{"formula": "clean Si(001)-2×1, calculated in a cell of four dimers", "case": "reaction Si2H6(g) → SiH3* + SiH3* (dissociative adsorption; the two halves go to facing atoms of two dimer rows) at whichever two nearby dimer atoms give the lowest path (bare Si and bare Si), 1.18 nm² cell", "xc": "HSE06-D3(BJ)//r2SCAN+rVV10", "remark": "not checked against measurements", "adsorption energy before reaction (negative if bound) [eV]": -0.83, "reaction energy (from the separated reactants to the product, at the best site found) [eV]": -2.74}
{"formula": "aqueous conversion of [Cu(CH4N2S)(H2O)3]⁺ (distorted tetrahedral, singlet, ligand bound by 1 S) to [Cu(CH4N2S)(H2O)]⁺ (linear, singlet, ligand bound by 1 S)", "case": "balanced by liquid water; ligand, in any protonation state: thiourea", "xc": "LC-ωPBE-D3(BJ)/SMD//B3LYP-D4 with no outer waters", "remark": "not checked against measurements", "standard Gibbs energy change at 25 °C [kJ/mol]": -10.5}
{"formula": "hexagonal GaN (gallium(III) nitride)", "sg": "P6₃mc", "case": "Al_Ga at the ESF on the (0001) plane, charge 0", "xc": "r2SCAN meta-GGA", "remark": "not checked against measurements", "segregation energy (on the site nearest the fault plane, negative if bound) [eV]": 0.017, "segregation energy (on the lowest site near the fault, negative if bound) [eV]": 0.002, "change in the fault energy per 1% of sites (estimated for a dilute random solution) [mJ/m²]": 0.8}
{"formula": "Gd,Ce-codoped polar orthorhombic (Pca2_1) ZrO₂ with Gd on 6.25% and Ce on 3.12% of the cation sites and compensating vacancies on 1.56% of the O sites", "case": "stress-free, one quasi-random Zr29Gd2CeO63 cell, single domain, axis 1 the long one and 3 along the polarization as counted from fluorite", "xc": "HSE06 hybrid DFT", "remark": "not checked against measurements", "piezoelectric constant d33 [pm/V]": -1.4, "piezoelectric constant d31 [pm/V]": -3.2, "piezoelectric constant d32 [pm/V]": -2.7, "piezoelectric constant d15 [pm/V]": -3.0, "piezoelectric constant d24 [pm/V]": 8.4, "piezoelectric constant d33,f of a clamped film (along c) [pm/V]": -3.17}
{"formula": "gaseous YH2(NH2)", "case": "name: amidodihydridoyttrium", "xc": "r2SCAN-D4//ωB97X-D3(BJ)", "remark": "not checked against measurements", "vertical ionization energy [eV]": 8.57, "adiabatic ionization energy (the cation is rearranged) [eV]": 6.77, "vertical electron affinity [eV]": 0.48, "adiabatic electron affinity [eV]": 0.69, "anion vertical detachment energy [eV]": 0.79}
{"formula": "an isolated pair of neutral Au and Bi atoms", "case": "lowest electronic state found, the interaction energy over the bare nuclei's repulsion", "xc": "scalar-relativistic r2SCAN", "remark": "not checked against measurements; lacks spin-orbit coupling, which matters here", "screening function (1.2 Å apart)": 0.00219, "screening function (1.3 Å apart)": 0.00154, "screening function (1.4 Å apart)": 0.00107, "screening function (1.5 Å apart)": 0.000730, "screening function (1.6 Å apart)": 0.000487, "screening function (1.8 Å apart)": 0.000192}
{"formula": "acetylacetonate detachment step Al(C5H7O2)Cl* → AlCl* + C5H7O2* on NiAl(110) (Al/Ni-terminated)", "case": "acac: acetylacetonate", "xc": "rev-vdW-DF2", "remark": "this method missed its lab check", "activation barrier from the adsorbed reactant [eV]": 1.62}
{"formula": "individual Pt adatom on top of the second pseudomorphic Pt layer on Ir(111)", "xc": "r2SCAN+rVV10", "remark": "the added element's arrangement is assumed", "distance to the nearest Pt atom (at the easiest hop's saddle) [Å]": 2.50, "height above the clean surface's outermost atom (at the easiest hop's saddle) [Å]": 1.98, "Bader charge (at the easiest hop's saddle) [e]": -0.02, "magnitude of its Hirshfeld spin moment (at the easiest hop's saddle) [μB]": 0.00}
{"formula": "OH-terminated SiO₂(101) (α-cristobalite, single silanols, 4.9 OH nm⁻²)", "case": "etch step (*O)2Si(OH)2 + H2O(g) → (*O)Si(OH)3 + *OH (H2O breaking the Si-O back bond, with a neighbouring group of the surface as the proton's relay; once the site has reacted with 1 H2O), 1.63 nm² cell", "xc": "transition-state theory on r2SCAN+rVV10", "remark": "this method missed its lab check on barriers; a higher saddle may lie on the way", "log10 of the rate of crossing the barrier in s⁻¹ (from the gas at 1 Torr, per free site, 250 °C)": -10.5, "log10 of the rate of crossing the barrier in s⁻¹ (from the gas at 1 Torr, per free site, 600 °C)": -5.9, "log10 of the rate constant of crossing the barrier in s⁻¹ (from the adsorbed state, 25 °C)": -19.4, "log10 of the rate constant of crossing the barrier in s⁻¹ (from the adsorbed state, 250 °C)": -6.2, "log10 of the rate constant of crossing the barrier in s⁻¹ (from the adsorbed state, 600 °C)": 0.7}
{"formula": "the gas-phase dissociative ionization e⁻ + VMe → V + CH3⁺ + 2 e⁻", "xc": "PBE0-D3(BJ)//ωB97X-D3(BJ)", "remark": "not checked against measurements; a ground state's spin is unsure", "thermochemical threshold energy at 0 K [eV]": 12.62}
{"formula": "an extra Cu atom in amorphous TiN", "case": "relaxed from the largest voids, mean over sites", "xc": "PBEsol on r2SCAN geometries", "remark": "not checked against measurements; a learned potential made the glass; the glass settled further at some sites", "solution energy (against bulk Cu) [eV]": 0.96}
{"formula": "bare W(110)", "case": "reaction CH3O3S* → CH3O2S* + O* at a full inhibitor layer of methanesulfonic acid (bound by MeSO3H → CH3SO3* + ½ H2; 6.1 per nm²), 1.48 nm² cell", "xc": "transition-state theory on optB88-vdW//r2SCAN+rVV10", "remark": "r2SCAN+rVV10 missed its lab check on layers' densities and losses", "Arrhenius activation energy of the forward reaction (250 °C) [eV]": 1.11, "log10 of the rate constant of the forward reaction in s⁻¹ (250 °C)": 3.0}
{"formula": "a-InGaZnO (In:Ga:Zn = 2:1:2)", "case": "O atom (neighbours Ga at 1.90 Å (which has 3 O), In at 2.21 Å (5 O), In at 2.35 Å (6 O), In at 2.41 Å (6 O); 2.64 Å from the defect) at interstitial H (charge -1; as H on metal; nearest metals Ga at 1.6 Å, Ga at 2.1 Å, Zn at 2.9 Å, Ga at 3.2 Å and Ga at 3.2 Å)", "xc": "HSE06 on r2SCAN geometries", "remark": "such values missed their lab check; a learned potential made the glass; usually not the lowest form at this charge", "quadrupole coupling C_Q of ¹⁷O [MHz]": -3.72, "field-gradient asymmetry η": 0.17}
{"formula": "SiH(NMe2)3 adsorbed on fluorinated monoclinic HfO2(-111), with 18.3 F per nm²", "case": "coverage 0.76 per nm², intact", "xc": "RPBE-D3//r2SCAN+rVV10", "remark": "not checked against measurements; the surface is metastable, as it has a lower form; a bond of the surface opens", "adsorption energy (negative if bound) [eV]": -2.09}
{"formula": "4H-silicon carbide", "case": "P_{Si}-F_{C} complex, 4H polytype, charge 0, on the Si site with 4 C at 1.89 to 1.90 Å and the C site with 4 Si at 1.89 Å, atom: P with 3 C at 1.85 to 1.88 Å, part of the defect", "xc": "PBEsol ΔSCF on r2SCAN geometries", "remark": "such values missed their lab check, which had only other elements", "core-level P 2p binding-energy shift (relative to P on Si's site at charge +1) [eV]": -2.31}
{"formula": "hydroxyl-terminated beta-Ga₂O₃ (010) surface carrying 5.8 OH/nm² at terminal sites and 5.8 OH/nm² at bridging sites", "case": "C atom (in C9H24HfN3; bonded to 3 H and C; one of 3 alike) of the adsorbed product of the step O-H* + Hf(NEtMe)4 → O-Hf(NEtMe)3* + HNEtMe, coverage 0.73 per nm²", "xc": "PBEsol ΔSCF on r2SCAN+rVV10 geometries", "remark": "its lab check passed, but had no case like this; the product may have lower forms", "core-level C 1s binding energy (from the vacuum level of the adsorbate-free surface, calibrated to one measured line) [eV]": 289.30}
{"formula": "amorphous Ga-Zn oxide (Ga:Zn = 1:5)", "case": "H atom (neighbours Zn at 1.70 Å (which has 3 O), Zn at 1.76 Å (3 O); nearest O at 2.80 and 2.83 Å) at interstitial H (charge -1; as H on metal; nearest metals Zn at 1.7 Å, Zn at 1.8 Å, Zn at 2.6 Å, Zn at 3.3 Å and Zn at 3.3 Å)", "xc": "HSE06 on r2SCAN geometries", "remark": "such values missed their lab check, which had only other elements; a learned potential made the glass; usually not the lowest form at this charge", "quadrupole coupling C_Q of ²H [MHz]": 0.070, "field-gradient asymmetry η": 0.10}
{"formula": "solution-phase equilibrium [Ce(C₂O₄)(H₂O)₆]⁺ ⇄ [Ce(C₂O₄)(OH)(H₂O)₄] + H⁺ + H₂O (solvent: water)", "case": "ligand, in any protonation state: oxalate", "xc": "ωB97M-V/SMD//B3LYP-D4 with no outer waters and a literature proton hydration energy", "remark": "this method missed its lab check; the method's mean absolute error on like measurements is 4.1 log units; a structure keeps a stray imaginary mode", "pKa at 25 °C": 8.6, "standard Gibbs energy of reaction at 25 °C [kJ/mol]": 49.1}
{"formula": "the gas-phase dissociative electron attachment e⁻ + Ga(dmae) → Ga + dmae⁻", "case": "dmae: 2-dimethylaminoethoxo", "xc": "r2SCAN-D4//ωB97X-D3(BJ)", "remark": "not checked against measurements", "thermochemical threshold energy at 0 K [eV]": 2.66}
{"formula": "an O vacancy near the interface of Al2O3 on GaN(0001)", "case": "1.1 Å into the amorphous Al2O3 from interface 2, the N face, (000-1), of GaN against Al2O3, at a site bonded to 3 Al, Fermi level at the VBM of GaN, against O2 molecules", "xc": "HISS", "remark": "one site in one model; the defect moves or rebonds away from this site; not checked against measurements", "formation energy (charge 0) [eV]": 6.30, "formation energy (charge -1) [eV]": 10.56}
{"formula": "gaseous GaCl2(dmp)", "case": "name: dichloro(3-dimethylaminopropyl)gallium", "xc": "ωB97X-D3(BJ)", "Cl-Ga-Cl angle [degrees]": 111, "smallest Cl-Ga-N angle [degrees]": 103, "largest Cl-Ga-N angle [degrees]": 104}
{"formula": "orthorhombic TiOsGe", "sg": "Ima2", "case": "r2SCAN structure, axes c < a < b", "xc": "LAK + Boltzmann transport with a constant mean free path", "remark": "not checked against measurements", "transverse orbital magnetoresistance Δρ/ρ (averaged over three axes, with field times mean free path at 100 T nm) [%]": 1.8, "transverse orbital magnetoresistance Δρ/ρ (averaged over three axes, with field times mean free path at 1000 T nm) [%]": 59, "longitudinal orbital magnetoresistance Δρ/ρ (averaged over three axes, with field times mean free path at 100 T nm) [%]": 0.44, "longitudinal orbital magnetoresistance Δρ/ρ (averaged over three axes, with field times mean free path at 1000 T nm) [%]": 9.7}
{"formula": "cubic scandia", "sg": "Ia3̄", "case": "B_{Sc} defect, on the 24d site with 6 O neighbours at a mean 2.12 Å", "xc": "DD-RSH-CAM", "remark": "the carriers may be the host's own; a charge may not be stable", "highest stable charge [e]": 4}
{"formula": "ligand dissociation over Si-terminated CoSi₂(111) (*Co(CH₃N(CH₃)CH₂CHN(CH₃)CH₃) → *Co + *CH₃N(CH₃)CH₂CHN(CH₃)CH₃)", "xc": "rev-vdW-DF2", "remark": "this method missed its lab check", "activation barrier from the adsorbed reactant [eV]": 0.92}